Within DFT-r2SCAN, tetragonal B2Fe5Si(001) (No. 140) is found to have an Ead of O using r²SCAN of -0.568 eV.
β-manganese monoboride(210) was studied in DFT-r2SCAN, where its Ead of O using r²SCAN equals -1.013 eV.
cubic AlFe2Mo(110) (No. 225) was studied in DFT-r2SCAN, where its Ead of O using r²SCAN equals -1.23 eV, its Ead of N using r²SCAN equals -1.59 eV and its r²SCAN adsorption energy difference ΔE_N* − ΔE_O* equals -0.355 eV.
Within DFT-r2SCAN, tetragonal B2Mo2Ti(201) (No. 127) is found to have an Ead of O using r²SCAN of -1.903 eV.
MAX-phase CGaTa2 was studied in DFT-r2SCAN (remark: −2.72 eV on another face), where its Ead of O using r²SCAN equals -1.68 eV.
orthorhombic Fe5Pd(010) (No. 65) was studied in DFT-r2SCAN, where its Ead of O using r²SCAN equals -1.14 eV, its Ead of N using r²SCAN equals -1.19 eV and its r²SCAN adsorption energy difference ΔE_N* − ΔE_O* equals -0.054 eV.
Within DFT-r2SCAN, the (103) surface of PrMoN2 (Pnma) is found to have an Ead of O using r²SCAN of -2.26 eV, an Ead of N using r²SCAN of -1.72 eV and a r²SCAN adsorption energy difference ΔE_N* − ΔE_O* of 0.541 eV.
orthorhombic Al3Co4Ge(001) (No. 47) was studied in DFT-r2SCAN, where its Ead of O using r²SCAN equals -0.973 eV.
cubic Al2Co(111) (No. 227) was studied in DFT-r2SCAN, where its Ead of O using r²SCAN equals -1.836 eV.
orthorhombic B14Ca7Rh20 (No. 69) was studied in DFT-r2SCAN (remark: −1.88 eV and −2.01 eV on other faces), where its Ead of O using r²SCAN equals -1.49 eV.
Within DFT-r2SCAN, ullmannite-type PdSSb(100) is found to have an Ead of O using r²SCAN of 1.57 eV, an energy of adsorption of CO (r²SCAN meta-GGA) of -0.36 eV and a r²SCAN adsorption energy difference ΔE_O − ΔE_CO of 1.924 eV.
tetragonal B2CoFe4Si(110) (No. 140) (slab: large) was studied in DFT-r2SCAN, where its Ead of O using r²SCAN equals -1.415 eV.
orthorhombic Nb2Pt3(110) (No. 71) was studied in DFT-r2SCAN, where its Ead of O using r²SCAN equals -2.38 eV, its energy of adsorption of OH (r²SCAN meta-GGA) equals -2.01 eV and its r²SCAN adsorption energy difference ΔE_O − ΔE_OH equals -0.37 eV.
tetragonal PtReRh2(102) (No. 123) (slab: large) was studied in DFT-r2SCAN, where its Ead of O using r²SCAN equals -0.88 eV, its energy of adsorption of CO (r²SCAN meta-GGA) equals -2.09 eV and its r²SCAN adsorption energy difference ΔE_O − ΔE_CO equals 1.211 eV.
Within DFT-r2SCAN, the (10-10) surface of D019 Fe3Ga (P63/mmc) is found to have an Ead of O using r²SCAN of -0.608 eV.
Within DFT-r2SCAN, rhombohedral Co17Zr2(0001) (No. 166) (slab: large) is found to have an Ead of O using r²SCAN of -1.734 eV.